Calculated properties

According to r2SCAN+SOC, AuCuVNb2 in No. 107 (remark: doubtful: it includes the strain energy of another functional's geometry) has an energy relative to the composition-weighted average of Nb2VAu2 and Nb2VCu2 in their I4/mmm forms of -23.28 meV atom⁻¹.